{"formula": "AlGaTeO₆", "sg": "P4₂nm, no. 102", "xc": "r2SCAN meta-GGA", "electron Frohlich coupling": 1.31, "electron polaron binding [meV]": 112, "electron polaron mass [m_e]": 0.45, "hole Frohlich coupling": 2.62, "hole polaron binding [meV]": 229, "hole polaron mass [m_e]": 2.4}